Calculated properties

Crystal, Symmetry, measured, Functional, Energy of formation [eV/atom]
Cs2CaP2O7, "Cm, no. 8", -, DFT (r2SCAN), -2.71
LiOH, "P4/nmm, no. 129", formation enthalpy = -484.93 kJ/mol (298.15 K), DFT (r2SCAN), -1.64
LiNi(SO4)F, P-1, -, DFT (r2SCAN), -1.85
YTa2Os3, P4mm, -, DFT (r2SCAN), -0.35
NiMnFe2O6, "R3, no. 146", -, DFT (PBE), -1.27
Ta2TeSe3, "Pm, no. 6", -, r2SCAN+rVV10, -0.80
RbScTiO4, "I-4, no. 82", -, DFT (r2SCAN), -3.12
Sr2LaTaO6, "P21/c, no. 14", -, r2SCAN+rVV10, -3.43